First-principles data

added fluorine atom in amorphous Ti42Si8N50, not ZPE-corrected, lowest-energy site of one cell, surrounding Ti atoms at 2.10, 2.17, 2.17 and 2.46 Å
functional: DFT-r2SCAN
remark: not checked against measurements; a most stable site has a host atom moved to another place, and a lower one may have been missed; a learned potential made the glass
energy change per atom on dissolving from F2 gas into the most stable site: -4.38 eV

added chlorine atom in amorphous TaN, in one cell, at the most stable site, with nearby atoms Ta 2.45, Ta 2.53, N 2.58, N 2.74, Ta 2.75, N 2.76, Ta 2.78 Å away, without zero-point energy
functional: RPBE on rescaled r2SCAN geometries
remark: not checked against measurements; a learned potential made the glass
energy change per atom on dissolving from Cl2 gas into the most stable site: -0.39 eV